r²SCAN+rVV10 predicts that a surface Ru atom (bonded to 9 Ru, and to I of the adsorbate; 1.2 Å below the adsorbate-free surface's top heavy atom; one of 3 alike) beside reacted SiH2I2 (split into HISi (on O and Ru), H (on Ru) and I (on Ru)) on Ru(0001)-(2×2) with 0.25 ML of O in hcp sites (coverage 0.99 × 10¹⁴ cm⁻²) (remark: other products may be lower) has a shortest bond length Ru-Ru of 2.58 Å, a longest bond length Ru-Ru of 2.74 Å and a bond length Ru-I (to the adsorbate) of 2.76 Å.